DFT results

Q: What does rev-vdW-DF2 give for CH3C(CH2)CH3 adsorbed on Al/Ru-terminated RuAl(110)?
A: The ΔE<sub>ZPE</sub> upon adsorption is -0.01 eV, the net Bader charge of the adsorbate is -0.44 e, the work function change upon adsorption at one adsorbate per 1.01 nm² is -0.51 eV and the highest adsorbate normal-mode frequency (harmonic approximation) is 2997 cm^-1.